DFT results

potassium tetraiodoaurate [P2₁/c] by r2SCAN+rVV10 → calculated lowest direct bandgap including spin-orbit interaction 0.44 eV
LiTlSnBr₆ [P-31c] by r2SCAN+rVV10 → calculated lowest direct bandgap including spin-orbit interaction 1.77 eV
SrY₂PtO₆ [P2₁/c] by r2SCAN meta-GGA → calculated lowest direct bandgap including spin-orbit interaction 2.56 eV
Ac₂CdN₂Br₂ [C2/m] by r2SCAN+rVV10 → calculated lowest direct bandgap including spin-orbit interaction 3.09 eV
Mg₂TaNi₃Bi₃ [Cc] by r2SCAN meta-GGA → calculated lowest direct bandgap including spin-orbit interaction 0.44 eV
NaLiCdTe₂ [P3m1] by r2SCAN+rVV10 → calculated lowest direct bandgap including spin-orbit interaction 1.26 eV
K₂Mg₂PoO₆ [C2/m] by r2SCAN meta-GGA → calculated lowest direct bandgap including spin-orbit interaction 2.70 eV
Nb₄Co₅Sb₅ [I-4] by r2SCAN meta-GGA → calculated lowest direct bandgap including spin-orbit interaction 1.36 eV